[DFT (r2SCAN)] PdCu4Sb [F-43m]: V/N = 13.8 Å^3/atom
[hybrid DFT (HSE06)] C8H4O6U [C2/c]: theoretical bandgap = 3.45 eV
[DFT (r2SCAN)] Pd3CuGa2 [Ibam]: formation energy = -0.50 eV per atom
[r2SCAN+rVV10] Eu2SeBr2 [P-3m1]: formation energy = -2.29 eV per atom
[DFT (r2SCAN)] YCu2GaGe [P4/nmm]: electric field gradient (EFG) Vzz at yttrium nuclei = 3.73 ×10²¹ V/m², Y-site field-gradient asymmetry parameter = 0.00, electric field gradient (EFG) Vzz at gallium nuclei = -4.68 ×10²¹ V/m², Ga-site field-gradient asymmetry parameter = 0.00, absolute value of the nuclear quadrupole coupling constant of gallium = 19.4 MHz, highest NQR transition frequency for Ga = 9.68 MHz
[DFT (r2SCAN)] CsTl2InF6 [R-3m]: electric field gradient (EFG) Vzz at indium nuclei = 4.51 ×10²¹ V/m², In-site field-gradient asymmetry parameter = 0.00, absolute value of the nuclear quadrupole coupling constant of indium = 84.3 MHz, highest NQR transition frequency for In = 14.0 MHz, electric field gradient (EFG) Vzz at fluorine nuclei = 6.00 ×10²¹ V/m², F-site field-gradient asymmetry parameter = 0.21
[DFT (r2SCAN)] PdSnP [P21/c]: electron occupation of the 4d subshell per palladium atom = 9.1, occupied Pd 4d band center relative to the Fermi level = -4.21 eV, electron occupation of the 5s subshell per tin atom = 1.5, occupied Sn 5s band center relative to the Fermi level = -7.08 eV, electron occupation of the 5p subshell per tin atom = 2.3, occupied Sn 5p band center relative to the Fermi level = -3.34 eV
[DFT (r2SCAN)] Sc2Zr3In3 [Pmmm]: formation energy = -0.37 eV per atom
[DFT (r2SCAN)] Sm2(CN2)NCl [Cmmm] (remark: 4f levels left out): theoretical bandgap = 2.00 eV
[DFT (r2SCAN)] TiNbMn2 [P4/mmm]: real part of the dielectric constant at a wavelength of 633 nm = 17, ε2 at 633 nm = 30
[DFT (r2SCAN)] MgNiIrIn [F-43m]: reflectivity at 450 nm = 49 %, reflectivity at 550 nm = 57 %, reflectivity at 633 nm = 59 %, reflectivity at 650 nm = 60 %
[DFT (r2SCAN)] Ti4InC2Sb [P-6m2]: electric field gradient (EFG) Vzz at indium nuclei = -24.4 ×10²¹ V/m², In-site field-gradient asymmetry parameter = 0.00, absolute value of the nuclear quadrupole coupling constant of indium = 456 MHz, highest NQR transition frequency for In = 75.9 MHz, electric field gradient (EFG) Vzz at carbon nuclei = 0.16 ×10²¹ V/m², C-site field-gradient asymmetry parameter = 0.00